Calculated properties

Crystal & Symmetry & Functional & Result \\
\hline
Ca₂Pt₂Ga & C2/c & r2SCAN & field gradient Vzz (Ca) 2.99 ×10²¹ V/m²; field gradient's asymmetry (Ca) 0.91; quadrupole coupling size (Ca) 2.95 MHz; highest NQR line (Ca) 0.576 MHz; field gradient Vzz (Ga) -5.33 ×10²¹ V/m²; field gradient's asymmetry (Ga) 0.31 \\
Tb₃SbO₇ & Cmcm & r2SCAN & field gradient Vzz (Sb) 13.8 ×10²¹ V/m²; field gradient's asymmetry (Sb) 0.32; quadrupole coupling size (Sb) 181 MHz; highest NQR line (Sb) 53.3 MHz \\
MgTi₂In₄ & I4/mmm & r2SCAN & field gradient Vzz (Mg) 0.85 ×10²¹ V/m²; field gradient's asymmetry (Mg) 0.00; quadrupole coupling size (Mg) 4.09 MHz; highest NQR line (Mg) 1.23 MHz; field gradient Vzz (Ti) -2.89 ×10²¹ V/m²; field gradient's asymmetry (Ti) 0.31 \\
SrMn5P3 & Cmcm & r2SCAN & field gradient Vzz (Sr) -1.95 ×10²¹ V/m²; field gradient's asymmetry (Sr) 0.17; quadrupole coupling size (Sr) 14.3 MHz; highest NQR line (Sr) 2.39 MHz \\